Within DFT (r2SCAN), Al2GaHf3NiPd2 (Amm2) is found to have an electric field gradient V_zz at Al of -0.89 ×10²¹ V/m², an EFG asymmetry parameter η at the Al site of 0.59, an absolute value of the nuclear quadrupole coupling constant of aluminum of 3.17 MHz and a highest Al NQR frequency of 0.896 MHz. Within DFT (r2SCAN), Tl2CdCl2F2 (I4/mmm) is found to have an electric field gradient V_zz at Tl of 4.07 ×10²¹ V/m², an EFG asymmetry parameter η at the Tl site of 0.00, an electric field gradient V_zz at Cd of -1.47 ×10²¹ V/m², an EFG asymmetry parameter η at the Cd site of 0.00, an electric field gradient V_zz at Cl of 6.11 ×10²¹ V/m² and an EFG asymmetry parameter η at the Cl site of 0.00.